DFT results

ScPd2Sn, film, in (10-10) orientation,, approximately 12 Å thick, indexed in the ordered unit cell, with Ag on the outermost Pd sites
functional: HSE
density of states N(E) averaged over approximately EF ± 0.2 eV: 0.434 states/eV per atom

ordered Sr0.25Ca0.75Mg in P4/mmm, neutral Sr antisite on the Mg site (Sr(Mg)), 32-atom simulation cell
functional: r²SCAN
density of states N(E) averaged over approximately EF ± 0.4 eV: 0.811 states/eV per atom

IrNiCuAl in F-43m, (110)-oriented surface, 4.1 Å thin film
functional: PET-OMat-S (machine-learned potential)
specific surface energy: 1.8 J m⁻²

Pu2Pt in Pnma, (001)-oriented surface, 13.8 Å thin film
functional: GGA-PBEsol
density of states N(E) averaged over approximately EF ± 0.2 eV: 4.178 states/eV per atom
electron spin polarization in an energy window around EF: 88.10 %
largest local magnetic moment (spin contribution): 5.190 μB